Computed values

[DFT-HSE06] La2InGaO6 (R-3) (remark: doubtful: it includes the strain energy of another functional's geometry): E_mix (ref. LaGaO3 and LaInO3, both R-3c) = 11.79 meV/atom